DFT results

With ωB97X-D3(BJ), we obtain for gaseous ZrF4(OMe2)⁻ (doublet, anion of: (dimethyl ether)tetrafluorozirconium) (remark: the ion is at best metastable) a largest F-Zr-O angle of 155 degrees.